Simulation summary

With SevenNet-l3i5 (machine-learned potential), we obtain for a Co₂PdNi₄(112̄0) slab in R3m (film 5.0 angstroms in thickness) a surface energy of 2.10 J/m².

With HSE, we obtain for the (110) surface of ZnAl in P4/mmm (7.9 Å film) (remark: doubtful: it includes the strain energy of another functional's geometry) a surface energy of 0.94 J/m².

Calculations on an Ir₂In₃(0001) slab in P3̄m1 (film 16.5 angstroms in thickness) with LDA yield a surface energy of 1.33 J/m².

Calculations on a TaW(311) slab in Fd3̄m (film 5.8 angstroms in thickness) with r²SCAN yield a surface energy of 3.65 J/m².

With PET-OMAD-S (machine-learned potential), we obtain for the (100) surface of AgIn4 in I4/m (3.4 Å film) a surface energy of 0.62 J/m².

Calculations on a RuRh₂Pt(100) slab in I4̄m2 (film 7.6 angstroms in thickness) with HSE (remark: doubtful: it includes the strain energy of another functional's geometry) yield a surface energy of 2.80 J/m².

With HSE, we obtain for a BaSrAgBi(110) slab in F4̄3m (film 8.6 angstroms in thickness) a surface energy of 0.46 J/m².

With HSE, we obtain for a MgLaPt(100) slab in P4/nmm (film 10.5 angstroms in thickness) (remark: doubtful: it includes the strain energy of another functional's geometry) a surface energy of 0.91 J/m².

With SevenNet-0 (machine-learned potential), we obtain for an InGa₄N₂As₃(112̄0) slab in R3m (film 3.7 angstroms in thickness) a surface energy of 0.06 J/m².

Calculations on the (100) surface of Ba2GaSnAs in P21/m (7.5 Å film) with LDA (remark: doubtful: it includes the strain energy of another functional's geometry) yield a surface energy of 0.40 J/m².

With GGA-PBEsol, we obtain for a Sr₂AuN(112̄0) slab in R3̄m (film 3.8 angstroms in thickness) a surface energy of 0.55 J/m².

With HSE, we obtain for a Mg₃Y₃Rh₂Zn(101̄0) slab in P6̄2m (film 6.4 angstroms in thickness) (remark: doubtful: it includes the strain energy of another functional's geometry) a surface energy of 1.17 J/m².

Calculations on a MgLu₂TiO₆(112̄0) slab in R3̄ (film 10.9 angstroms in thickness) with BEEF-vdW (remark: doubtful: it includes the strain energy of another functional's geometry) yield a surface energy of 0.99 J/m².

With r²SCAN, we obtain for a BaSrRhO₃(100) slab in C2/m (film 19.6 angstroms in thickness) a surface energy of 0.62 J/m².

With r²SCAN, we obtain for a TaVB₄(112̄0) slab in P6/mmm (film 9.1 angstroms in thickness) a surface energy of 2.80 J/m².

With r²SCAN, we obtain for a MgZrAg(110) slab in P4/nmm (film 11.6 angstroms in thickness) a surface energy of 1.39 J/m².

Calculations on a Ba₃NF₃(010) slab in P2₁/m (film 10.0 angstroms in thickness) with r2SCAN+D3(BJ)-ATM+SOC (remark: doubtful: it includes the strain energy of another functional's geometry) yield a surface energy of 0.65 J/m².

Calculations on a Mg₂Ir₃Sb(101̄0) slab in P3̄m1 (film 3.8 angstroms in thickness) with HSE (remark: doubtful: it includes the strain energy of another functional's geometry) yield a surface energy of 1.88 J/m².

With PET-OMat-S (machine-learned potential), we obtain for a Li₂NiO₃(010) slab in C2/m (film 4.2 angstroms in thickness) a surface energy of 1.92 J/m².

Calculations on a Ca₂Cu₂Ga(010) slab in C2/c (film 5.6 angstroms in thickness) with HSE (remark: doubtful: it includes the strain energy of another functional's geometry) yield a surface energy of 0.82 J/m².

Calculations on a VMoN₂(112̄0) slab in P6̄m2 (film 8.4 angstroms in thickness) with PET-OMAD-S (machine-learned potential) yield a surface energy of 2.83 J/m².

Calculations on an In₃Ga₂As₃Sb₂(100) slab in Imm2 (film 4.3 angstroms in thickness) with SOGGA (remark: doubtful: it includes the strain energy of another functional's geometry) yield a surface energy of 0.44 J/m².

Calculations on a LaZn₅Ga₂(100) slab in Immm (film 10.1 angstroms in thickness) with GGA-PBEsol yield a surface energy of 1.15 J/m².

Calculations on an InGaP₂(112̄0) slab in P3m1 (film 6.0 angstroms in thickness) with r²SCAN yield a surface energy of 0.71 J/m².

With r²SCAN, we obtain for a Sr₃BiS₄(100) slab in I4/mmm (film 12.0 angstroms in thickness) a surface energy of 0.35 J/m².

With mBEEF, we obtain for a MgPtIn(100) slab in I4mm (film 13.9 angstroms in thickness) (remark: doubtful: it includes the strain energy of another functional's geometry) a surface energy of 1.17 J/m².

Calculations on the (001) surface of Na2TiO3 in C2/c (7.5 Å film) with LAK (remark: doubtful: it includes the strain energy of another functional's geometry) yield a surface energy of 1.15 J/m².

Calculations on an In₅N₂PAs₂(100) slab in Imm2 (film 7.8 angstroms in thickness) with SevenNet-0 (machine-learned potential) yield a surface energy of 0.42 J/m².

With SOGGA, we obtain for the (110) surface of Pd2NiAu3Sn6 in C2/m (4.0 Å film) (remark: doubtful: it includes the strain energy of another functional's geometry) a surface energy of 0.96 J/m².

With GGA-PBEsol, we obtain for a K₂PdF₃Br(010) slab in Amm2 (film 14.8 angstroms in thickness) a surface energy of 0.38 J/m².

Calculations on a HPN₂(100) slab in P2₁2₁2₁ (film 7.0 angstroms in thickness) with WC (remark: doubtful: it includes the strain energy of another functional's geometry) yield a surface energy of 1.94 J/m².

With r²SCAN, we obtain for a Sc₆IrAg₅(010) slab in Cmmm (film 21.4 angstroms in thickness) a surface energy of 1.21 J/m².